First-principles data

1. Cu3PSb [Pmm2]: PBE volume 17.5 Å³/atom
2. Co6GeSi5 [Pmm2], -1.5% uniaxial deformation along [001]: PBEsol volume 11.1 Å³/atom
3. RuSi [Fm-3m]: PBEsol energy of formation 0.03 eV/atom; vs experiment: RuSi (phase not stated): formation enthalpy = -67 kJ/mol (298 K)
4. VHf3Se8, two-dimensional structure, in-plane ε_xx = ε_yy = -0.8%: PBEsol (remark: doubtful) work function 5.21 eV